* MgZnTeSe (space group R3m): HSE06 hybrid DFT calculated band gap 2.5 eV
* trigonal Bi4GeTe7 (0001) surface (space group P-3m1): the study of adsorption in HSE06+D4 (starting from r2SCAN+D4's structures) adsorption energy of CO by HSE06+D4 -0.22 eV
* Al31S (space group P4mm), no spin: r2SCAN meta-GGA volume 16 Å³ per atom
* monoclinic HfSi2O6 (space group C2/c): r2SCAN meta-GGA volume 13 Å³ per atom
* monoclinic Rb2Ti6O13 (space group C2/m): HSE06 hybrid DFT calculated least direct gap 4.50 eV, calculated band gap with spin-orbit coupling 4.36 eV
* ZrNF (space group P21/m): the study of doping limits (r2SCAN, against HSE06's band edges) n-type doping limit below the conduction-band bottom 0.27 eV, p-type doping limit above the valence-band top 1.12 eV
* ilmenite-type CuVO3 (space group R-3): HSE06 hybrid DFT calculated least direct gap 1.48 eV
* monoclinic PdSe2: G0W0 from r2SCAN calculated excess of the least direct gap over the band gap by G0W0, before the exciton 0.06 eV
* orthorhombic Pd4Si (space group Cmmm): r2SCAN meta-GGA net magnetic moment 0.0 μB per atom
* trigonal Mg2Mn2Ta2O9 (space group P-3c1): r2SCAN meta-GGA density 6.56 g/cm³, energy above competing phases -2 meV/atom, cohesive energy 6.23 eV/atom
* Y2SiTe (space group R-3m): r2SCAN+rVV10 formation energy -1.3 eV per atom
* α-Cu3V2O8 (011) surface: r2SCAN+U+rVV10 surface energy 0.9 J/m²
* cubic Bi3Al5O12 (space group Ia-3d): HSE06 hybrid DFT formation energy -2.3 eV per atom
* monoclinic AgHgS (space group C2/m): HSE06 hybrid DFT formation energy -0.2 eV per atom
* monoclinic HfZr5N4 (space group C2/m): r2SCAN meta-GGA shear modulus 95 GPa, Young's modulus 245 GPa
* orthorhombic Sc5Ga2Sb (110) surface (space group Cmcm): r2SCAN+rVV10 surface energy 1.5 J/m²